[MACE-MPA-0 (machine-learned potential)] infinite-layer barium cuprate: mean atomic volume = 16 A^3/atom
[GGA-PBEsol] VPd3Au2 (space group Cmmm), on the lattice of TiPd3Au2: magnetic moment per atom = 0.2 μB/atom